Computed values

When In₄Ga₃AlSb₈ (space group P-4m2) is calculated with TASK, the hole effective mass (harmonic mean over directions) is 0.080 m_0 and the median photon energy of the optical transitions is 3.860 eV.

When HgInTeI (space group P3m1) (+1.6% biaxial strain in the (0001) plane, other dimensions held) is calculated with MGGAC, the hole effective mass (harmonic mean over directions) is 0.434 m_0.

When RbKTiCl₆ (space group I-4) is calculated with PBEsol (remark: doubtful), the hole effective mass (harmonic mean over directions) is 1.456 m_0.

We ran PBEsol on BeCdHgSe₃ (space group P3m1) (+1% biaxial strain in the (0001) plane, other dimensions held) (remark: doubtful: the gap is so narrow that the bands may be inverted) and found that its hole effective mass (harmonic mean over directions) is 0.095 m_0.